DFT results

Calculations on the V-W-Ir compound VW₃Ir₄ (Imm2) with HSE06 yield a formation energy from the elements of -0.30 eV atom⁻¹.

With LDA, we obtain for a (110) slab of Ag-Cu-Zn compound AgCu₄Zn₅ (P4/mmm) (film 8.1 angstroms in thickness) (remark: doubtful: it includes the strain energy of another functional's geometry) a γ_surf of 1.48 J/m2.

Calculations on neutral V_Zn (site 1 of 4) in HgZn₂SeTe₂ (Pm) (supercell of 24 atoms) with r2SCAN yield an average outward displacement of the defect's nearest neighbors of -0.086 Å and a greatest distance moved by any host atom of 0.279 Å.

With MACE-MPA-0 (machine-learned potential), we obtain for a neutral H interstitial in La6TaO12 (R-3) (38-atom cell, from the pure elements) a ΔE_f of -1.77 eV.

With HSEsol, we obtain for the Ti-Ni-Al compound TiNi₃Al₄ (I4/mmm) a theoretical band gap of 0.00 eV.

With HISS, we obtain for a (11-20) slab of MgCd₃Se₃Te (P3m1) (film 8.7 angstroms in thickness) an EA of 3.70 eV.

Calculations on neutral V_Ta (site 2 of 3) in tantalum chromium aluminum carbide Ta₃CrAl₂C₂ (P3m1) (supercell of 32 atoms) with r2SCAN yield an average outward displacement of the defect's nearest neighbors of -0.016 Å and a greatest distance moved by any host atom of 0.093 Å.

Calculations on a (11-20) slab of cesium zinc arsenide CsZnAs (P-6m2) (film 10.6 angstroms in thickness) with HISS+SOC yield a theoretical lowest direct bandgap of 1.918 eV.

With vdW-DF-C09, we obtain for a (001) slab of Y-Rh-Ga compound Y₆Rh₅Ga (Immm) (film 7.2 angstroms in thickness) (remark: doubtful: it includes the strain energy of another functional's geometry) a γ_surf of 1.67 J/m2.

Calculations on Sn₂Cd₆TeSSe₆ (Amm2) with PBEsol yield a formation energy from the elements of -0.44 eV atom⁻¹.

With PBEsol, we obtain for As_Sn in Sc-Ru-Co-Sn compound Sc₃RuCo₂Sn₃ (P-62m) (1 out of 9) a ΔE_sub of -0.80 eV.

With PBEsol, we obtain for neutral Fᵢ in ordered PbSe₀.₅Te₀.₅ (Pmmn) (32 atoms per supercell, pure elements as reference) a ΔE_f of -2.07 eV.